* Mn2Pd3Sn (11-2) surface (space group C2/m, no. 12): r2SCAN work function Φ 4.11 eV
* AcAlO3 (space group Pm-3m, no. 221): HSE06 computed minimum direct energy gap 5.59 eV
* La3GaO (100) surface (space group Pm-3m, no. 221): r2SCAN+rVV10 γ_surf 1.01 J m⁻²
* Ce2Pd2Pb (space group P4/mbm, no. 127): r2SCAN enthalpy of formation -0.84 eV atom⁻¹
* KGaTe (space group Cmcm, no. 63): r2SCAN+rVV10 cell volume per atom 31.8 A^3/atom
* Al5Sb3Te3 (space group Cm, no. 8): r2SCAN ρ 4.34 g/cc, decomposition energy (negative if stable) 23 meV atom⁻¹, atomisation energy per atom 3.33 eV atom⁻¹
* wurtzite BeO (space group P63mc), (10-10) surface: r2SCAN γ_surf 1.57 J m⁻²
* ScVO3 (space group Ibca, no. 73): r2SCAN (remark: the magnetic order is undecided) net magnetization 0.40 μB/atom
* MgAu2 (space group I4/mmm, no. 139): r2SCAN ρ 13.17 g/cc, decomposition energy (negative if stable) 8 meV atom⁻¹, atomisation energy per atom 3.32 eV atom⁻¹, DOS at the Fermi level 0.29 per eV per atom
* cesium lanthanum double tungstate (CsLaW2O8) (space group C2/c, no. 15), point defect Nb_W: the study of a defect (r2SCAN, along one configuration coordinate) Huang-Rhys factor of the defect 16.6, room-temperature linewidth of the acceptor emission band 0.586 eV
* Pd4ZnSi (space group Pmc21, no. 26): r2SCAN ρ 10.10 g/cc, decomposition energy (negative if stable) 26 meV atom⁻¹, atomisation energy per atom 4.34 eV atom⁻¹, DOS at the Fermi level 0.45 per eV per atom
* BaPtP (space group P213, no. 198): r2SCAN cell volume per atom 23.6 A^3/atom
* Ba3ZnTiWO9 (space group P3m1, no. 156): HSE06 enthalpy of formation -2.74 eV atom⁻¹
* Cu2ZrSn (space group P63/mmc), (11-20) surface: r2SCAN ΔE_H2O* (r2SCAN) -1.13 eV, ΔE_NH3* (r2SCAN) -1.44 eV, r2SCAN adsorption energy difference (H2O minus NH3) 0.303 eV
* Y7HgS5 (space group Cmcm, no. 63): r2SCAN+rVV10 incompressibility 90 GPa
* MnCoB (space group Fmmm, no. 69): r2SCAN net magnetization 0.63 μB/atom
* AgCuGa2Te2Se2 (12-1) surface (space group C2, no. 5): r2SCAN+rVV10 γ_surf 0.47 J m⁻²
* Mg3HgTe4 (space group I-42m): r2SCAN enthalpy of formation -0.84 eV atom⁻¹
* Cu2ZnSnTe3Se (010) surface (space group Cm, no. 8): the study of adsorption in HSE06 (starting from r2SCAN's structures) E_ad of O using HSE06 1.76 eV, E_ad of S using HSE06 0.48 eV, HSE06 adsorption energy difference ΔE_O* − ΔE_S* 1.28 eV
* HfNbN (space group P4/nmm, no. 129): r2SCAN incompressibility 220 GPa
* Ca3Cu2Al7 (space group R-3m, no. 166): r2SCAN incompressibility 72 GPa
* Cu16Mg7CrSn8Te32 (space group I222): HSE06 computed band-gap energy 0.64 eV
* Li4ZnSi (space group P-3m1): r2SCAN incompressibility 39 GPa
* Nd4AlSe3 (space group I4/mmm, no. 139): r2SCAN+rVV10 enthalpy of formation -1.72 eV atom⁻¹
* Y2AuSn (110) surface (space group Amm2, no. 38): r2SCAN γ_surf 0.95 J m⁻²
* alpha-B2O3 (space group P3121): HSE06 computed band-gap energy 8.52 eV; vs lab value: band gap 9.0 eV (α, hexagonal)
* Rb2K3CuAs2 (space group P63/mmc, no. 194): r2SCAN cell volume per atom 35.3 A^3/atom
* Ti2Bi (space group I4/mmm, no. 139): r2SCAN+rVV10 shear elastic modulus 35 GPa, modulus of elasticity 92 GPa
* Cs12Ir3VF28 (110) surface (space group Immm, no. 71): r2SCAN γ_surf 0.15 J m⁻²
* KBi5Nb4O18 (space group Cm, no. 8): r2SCAN cell volume per atom 13.9 A^3/atom
* MnFeAl2 (space group P4/mmm, no. 123), ISPIN = 1: r2SCAN enthalpy of formation 0.05 eV atom⁻¹
* CaZr4Te2Se6 (space group C2/m): r2SCAN shear elastic modulus 25 GPa, modulus of elasticity 61 GPa